## AsS2 [P63/mmc]
HSEsol results
calculated band gap: 0.00 eV

## Pt10InPb [Pmmm]
LDA results
calculated band gap: 0.00 eV

## Ga6Al2Se5S3 [P3m1], at 2 GPa
SOGGA results
calculated band gap: 0.82 eV

## LaBiO4 [C2/c], +0.5% uniaxial strain along [010]
PBEsol results
calculated band gap: 0.92 eV

## BeCu2SnS4 [I-42m]
HSE06 results
calculated band gap: 1.21 eV

## Ti2ZrMoS8 [P2/m]
HSE06 results
calculated band gap: 0.00 eV

## FeIr4 [C2/m], -1% biaxial strain in the (001) plane
HSE06 results
calculated band gap: 0.00 eV

## PbTe [P63/mmc], +2% uniaxial strain along [0001], other dimensions held
HSE06 results
calculated band gap: 0.58 eV
expt.: unstrained PbTe (Fm-3m): band gap 0.32 eV (298 K)

## GeSb2Te4 [I-4m2]
PBE0-1/3 results
remark: doubtful
calculated band gap: 1.06 eV

## LaErAg2Si2 [P-3m1]
HISS results
calculated band gap: 0.00 eV

## LaPtSbO6 [P312], -1.6% biaxial strain in the (10-10) plane
SCAN results
calculated band gap: 2.94 eV

## ZrFe2Sn [Fm-3m], on the lattice of ZrRu2Sn
PBEsol+DMFT results
calculated band gap: 0.00 eV